clean W(110), reaction HfCp(NMe2)3 → Hf(C5H5)(NMe2)2* + NMe2* (HfCp(NMe2)3 = (cyclopentadienyl)tris(dimethylamido)hafnium) at a full inhibitor layer of butyltrihydroxysilane (bound by Si(nBu)(OH)3 → SiC4H11O3* + ½ H2; 5.4 per nm²), less one molecule per cell,, 1.48 nm² periodic slab model; rev-vdW-DF2//r2SCAN+rVV10 (remark: not checked against measurements; from a constrained structure, not a true saddle; the reference layer relaxed to a lower form); transition-state energy (relative to the separated reactants) 8.43 eV; activation barrier (from the adsorbed state) 9.10 eV; shift of the transition-state energy by the inhibitor (inhibited less uninhibited surface, each at its best site) 10.81 eV
amorphous Si₃N₄ slab terminated by F (4.3 per nm²) and NH (4.3 per nm²), reaction Hf(MeCp)2Me(OMe) → Hf(MeCp)2(OMe)* + Me* (opening one of the surface's Si-N bonds; Hf(MeCp)2Me(OMe) = methoxo(methyl)bis(methylcyclopentadienyl)hafnium), 1.16 nm² periodic slab model; ωB97M-V//r2SCAN+rVV10 (remark: r2SCAN+rVV10 missed its lab check on barriers; its edge-sharing tetrahedra may be unusually reactive; one patch of a glass that a learned potential made; the saddle may be that of another motion; the slab has a lower form); activation barrier (from the adsorbed state) 1.33 eV; transition-state energy (relative to the separated reactants) 0.17 eV
amorphous SiO₂ surface with an OH density of 4.1 nm⁻², reaction C4H11O2Si* + H2O → C4H12O3Si + H* at a full inhibitor layer of butyltrihydroxysilane (bound by Si(nBu)(OH)3 + H* → SiC4H11O2* + H2O; 2.8 per nm²), 10 Pa gas pressure, 1.45 nm² cell; transition-state theory on HSE06-D3(BJ)//r2SCAN+rVV10 (remark: r2SCAN+rVV10 missed its lab check on layers' densities and losses; one patch of a glass that a learned potential made; the slab has a lower form); log10 of the net rate per site in s⁻¹, ignoring competing reactions (150 °C) -12.0; log10 of the net rate per site in s⁻¹, ignoring competing reactions (250 °C) -9.7; log10 of the net rate per site in s⁻¹, ignoring competing reactions (350 °C) -8.2; log10 of the net rate per site in s⁻¹, ignoring competing reactions (450 °C) -7.1
clean Mo(110), reaction InCp → C5H4In* + H* (by C-H scission; InCp = (cyclopentadienyl)indium) at a full inhibitor layer of aniline (bound by aniline → C6H6N* + ½ H2; 2.6 per nm²), 10 Pa gas pressure, 1.54 nm² cell; transition-state theory on r2SCAN+rVV10 (remark: not checked against measurements; an unconfirmed saddle; assumes that the H is carried off; the inhibitors move aside, over an unknown barrier; with estimated vibrations); log10 of the net rate per site in s⁻¹, ignoring competing reactions (150 °C) -18.0; log10 of the net rate per site in s⁻¹, ignoring competing reactions (250 °C) -14.6; log10 of the net rate per site in s⁻¹, ignoring competing reactions (350 °C) -12.2
clean Pt(111), reaction [C5H4N]* + Ru(tmm)(CO)3 → [C5H4N]Ru(tmm)(CO)2* + CO (Ru(tmm)(CO)3 = tricarbonyl(trimethylenemethane)ruthenium) at a full inhibitor layer of pyridine (bound by pyridine → C5H4N* + ½ H2; 4.2 per nm²), 10 Pa gas pressure, 1.67 nm² cell; transition-state theory on rev-vdW-DF2//r2SCAN+rVV10 (remark: not checked against measurements; a structure isn't fully relaxed; from a constrained structure, not a true saddle; other bonds change too; the final products' energy is unknown; the top may be a constrained point on the way into the layer; with estimated vibrations); log10 of the net rate per site in s⁻¹, ignoring competing reactions (150 °C) -32.4; log10 of the net rate per site in s⁻¹, ignoring competing reactions (250 °C) -26.6; log10 of the net rate per site in s⁻¹, ignoring competing reactions (350 °C) -22.6
clean (100) surface of TiN, reaction [CHO2]* + Mo(CO)6 → [CHO2]Mo(CO)5* + CO at a full inhibitor layer of HCOOH (bound by HCOOH → CHO2* + ½ H2; 5.6 per nm²), 1.78 nm² periodic slab model; r2SCAN+rVV10 (remark: not checked against measurements); reaction energy (from the separated reactants to the adsorbed products) 0.79 eV; reaction energy (from the separated reactants to the separated products) 1.01 eV
bare Cu(111), reaction RuO4 → RuO3* + O* at a full inhibitor layer of 1-octanethiol (bound by OctSH → C8H17S* + ½ H2; 6.1 per nm²), 1.48 nm² cell; rev-vdW-DF2//r2SCAN+rVV10 (remark: not checked against measurements; from a constrained structure, not a true saddle; the top may be a constrained point on the way into the layer); transition-state energy (relative to the separated reactants) 1.70 eV; shift of the transition-state energy by the inhibitor (inhibited less uninhibited surface, each at its best site) 3.50 eV
amorphous Al2O3 with 7.2 OH per nm², reaction O-[C5H10F3Si]* + MoO2Cl2 → O-MoO2Cl* + [C5H10F3Si]Cl at a full inhibitor layer of (dimethylamino)dimethyl(3,3,3-trifluoropropyl)silane (bound by SiMe2(C2H4CF3)(NMe2) + H* → SiC5H10F3* + C2H7N; 1.8 per nm²), less one molecule per cell,, 1.11 nm² cell, gas at 10 Pa; transition-state theory on r2SCAN+rVV10 (remark: not checked against measurements; one patch of a glass that a learned potential made; the slab has a lower form; with estimated vibrations); log10 of the prefactor of the reaction from the adsorbed state in s⁻¹ (400 °C) 13.2; log10 of the rate constant of the reaction from the adsorbed state in s⁻¹ (400 °C) 0.5